Calculated properties

ZrTa5C6 in C2/m, dilute S solute / DFT-r2SCAN / solution energy of S on the C site 0.66 eV / heat of solution of sulfur on the carbon sublattice at the solubility limit 2.80 eV / misfit volume of substitutional sulfur on the carbon sublattice 10.5 Å3
Nb3HfC4 in Pm-3m, dilute S impurity / DFT-r2SCAN / solution energy of S on the C site -0.02 eV / heat of solution of sulfur on the carbon sublattice at the solubility limit 1.57 eV / misfit volume of substitutional sulfur on the carbon sublattice 11.6 Å3